Within r2SCAN, 4H-silicon carbide (space group #186) is found to have an energy relative to the P3m1 structure of 0.03 meV/atom.
Zn₂SSe (space group #160) was studied in Stillinger-Weber (force field), where its energy relative to the P3m1 structure equals 1.48 meV/atom.